Calculated properties

transition-state theory on optB88-vdW//r2SCAN+rVV10 predicts that the reaction RuO4 → RuO3* + O* at a full inhibitor layer of butylamine (bound by BuNH2 → C4H10N* + ½ H2; 2.5 per nm²) on bare Ru(0001) (1.57 nm² cell, gas at 10 Pa) (remark: not checked against measurements; from a constrained structure, not a true saddle; its electronic state is in doubt; the product can fall back, so it assumes a further step that takes 1 s; with estimated vibrations) has a log10 of the net rate per site in s⁻¹, ignoring competing reactions (150 °C) of -1.5, a log10 of the net rate per site in s⁻¹, ignoring competing reactions (250 °C) of -1.2 and a log10 of the net rate per site in s⁻¹, ignoring competing reactions (350 °C) of -0.9.

ωB97M-V//ωB97X-D3(BJ) predicts that the gas-phase dissociative ionization e⁻ + InH(NH3) → InH + NH3⁺ + 2 e⁻ (remark: not checked against measurements) has a thermochemical threshold energy at 0 K of 10.48 eV.